AlN(10-10) with one NH2 on each surface Al atom and one H on each surface N atom, surface N atom (bonded to Al, and to Ta of the adsorbate; accepting 2 H bonds from N; level with the adsorbate-free surface's top heavy atom) beside the adsorbed product of the step N-H* + N-Ta(NH2)4* → (N)2Ta(NH2)3* + NH3 (earlier: TaCl5 binds at N-H and loses Cl as HCl, then NH3 replaces the grafted group's Cl with NH2, releasing HCl (four times)), θ = 1.08 nm⁻²; r²SCAN ΔSCF on r²SCAN+rVV10 geometries (remark: its lab check passed, but had no case like this; one NH2 had gained or lost an atom beforehand, which the equation doesn't show; the product may have lower forms); N 1s core ionization energy (relative to the vacuum level of the surface with no adsorbate, calibrated using one experimental peak) 399.91 eV; N 1s BE shift from the substrate signal -0.96 eV; initial-state component of the N 1s binding energy shift with respect to the substrate line -0.76 eV; final-state component of the N 1s CLS (referenced to the substrate line) -0.20 eV
the reaction Si2Cl6* → 2 SiCl3* on Ni/Si-terminated NiSi(111) precovered with 7.8 Ni per nm², 1.16 nm² cell; optB88-vdW//rev-vdW-DF2 (remark: the same calculation in rev-vdW-DF2 missed its lab check on clean surfaces' barriers; an adsorbed state may be short-lived; the path may rise further; only an estimate, as no saddle converged; the top lies below the separated reactants or products); Ea from the adsorbed reactant -0.02 eV
reaction HCOOH* → HCO* + OH* on Ru(0001) precovered with 1.3 dmbd per nm², 1.59 nm² cell, dmbd: 2,3-dimethylbutadiene; harmonic transition-state theory on optB88-vdW//rev-vdW-DF2 (remark: the same calculation in rev-vdW-DF2 missed its lab check on clean surfaces' barriers; any barrier to entering the layer is left out); log10 of the reactive sticking coefficient at 300 °C, neglecting site blocking by the layer 0.0
a-InGaO (In:Ga = 1:1), Ga atom (bonded to 4 O; 3.25 Å from the defect) at interstitial H (charge -1; as H on metal; nearest metals Ga at 1.6 Å, In at 2.0 Å, Ga at 2.7 Å, In at 2.7 Å and Ga at 3.3 Å); r2SCAN (remark: such values missed their lab check; a learned potential made the glass; usually not the lowest form at this charge); NQCC C_Q for Ga-71 18.9 MHz; asymmetry parameter η of the electric field gradient tensor 0.28